Calculated properties

According to ωB97M-V//ωB97X-D3(BJ), the gas-phase dissociation Sb(tBu)Cl2⁺ → SbCl2 + tBu⁺ (remark: not checked against measurements) has a fragmentation energy at 0 K of 0.41 eV.
At the ωB97M-V//ωB97X-D3(BJ) level, the gas-phase dissociation SbH(tBu)2⁺ → SbH(tBu) + tBu⁺ (remark: not checked against measurements) shows a fragmentation energy at 0 K of 1.11 eV.
According to ωB97M-V//ωB97X-D3(BJ), the gas-phase dissociation BH2(NMe2)⁺ → BH2 + NMe2⁺ (rearranged) (remark: not checked against measurements) has a fragmentation energy at 0 K of 2.29 eV.
At the ωB97M-V//ωB97X-D3(BJ) level, the dissociation of NbCl5(C2H4)⁺ in its rearranged form to NbCl5⁺ + C2H4 in the gas phase (remark: not checked against measurements) shows a fragmentation energy at 0 K of 1.22 eV.
According to ωB97M-V//ωB97X-D3(BJ), the gas-phase dissociation BMe2(CH2SiMe3)⁺ → BMe(CH2SiMe3) + CH3⁺ (remark: not checked against measurements) has a fragmentation energy at 0 K of 5.25 eV.
According to ωB97M-V//ωB97X-D3(BJ), the unimolecular decomposition Cr(CO)4(PF3)⁻ → PF3 + Cr(CO)4⁻ in vacuum (remark: not checked against measurements) has a fragmentation energy at 0 K of 2.14 eV.
At the ωB97M-V//ωB97X-D3(BJ) level, the gas-phase dissociation Mg(EtCp)F⁺ → MgF + EtCp⁺ (remark: not checked against measurements; a ground state's spin is unsure) shows a fragmentation energy at 0 K of 3.07 eV.
At the ωB97M-V//ωB97X-D3(BJ) level, the gas-phase dissociation Zr(OMe)4(SMe2)⁺ → Zr(OMe)3(SMe2)⁺ + OCH3 (remark: not checked against measurements) shows a fragmentation energy at 0 K of 1.28 eV.
According to ωB97M-V//ωB97X-D3(BJ), the gas-phase dissociation MnCp(CO)2(CNMe)⁻ → MnCp(CO)2⁻ + CNMe (CNMe: methyl isocyanide) (remark: not checked against measurements; the double hybrid and the other functionals disagree; the ion is at best metastable; a dipole-bound anion wouldn't show in this basis) has a fragmentation energy at 0 K of 0.38 eV.
At the ωB97M-V//ωB97X-D3(BJ) level, the gas-phase dissociation ScCl3(py)⁻ → ScCl2(py)⁻ + Cl (py: pyridine) (remark: not checked against measurements; a ground state's spin is unsure) shows a fragmentation energy at 0 K of 5.43 eV.
According to ωB97M-V//ωB97X-D3(BJ), the gas-phase dissociation Ti(NMe2)3(OSiH3)⁺ → Ti(NMe2)2(OSiH3) + NMe2⁺ (rearranged) (remark: not checked against measurements) has a fragmentation energy at 0 K of 1.89 eV.